Calculated properties

PBE0-D3(BJ) on a saddle from the learned potential OrbMol-v2 predicts that the gas-phase oxidative addition Ru(Me-amd)2(CO) + CH4 → RuH(Me-amd)2(CH3)(CO) (Me-amd: N,N'-dimethylacetamidinate) (remark: not checked against measurements; DFT didn't confirm this saddle) has an E_el(TS) − E_el(separated reactants) for singlet step 1 of 2 of 25.4 kJ mol⁻¹.
PW6B95-D3(BJ) on a saddle from the learned potential OrbMol-v2 gives the gas-phase oxidative addition of GeH4 to W(CO)5 to form WH(GeH3)(CO)5 (remark: not checked against measurements; DFT didn't confirm this saddle) an E_el(TS) − E_el(separated reactants) for singlet step 2 of 2 of 174.4 kJ mol⁻¹.
ωB97M-V on a saddle from the learned potential OrbMol-v2 gives the homogeneous gas reaction ScBr3 + SiCl3 → ScBr2 + SiBrCl3 (abstraction route) (remark: not checked against measurements; DFT didn't confirm this saddle) an E_elec(TS) − E_elec(separated reactants) on the doublet surface of -45.6 kJ mol⁻¹.
PW6B95-D3(BJ) on a saddle from the learned potential OrbMol-v2 predicts that the gas-phase abstraction Ru(C2H5)Cp(CO)2 + O → Ru(CH3CH)Cp(CO)2 + OH (remark: not checked against measurements; DFT didn't confirm this saddle) has a ZPE-uncorrected energy of TS 2 of 2 relative to separated reactants, triplet path of -29.9 kJ mol⁻¹.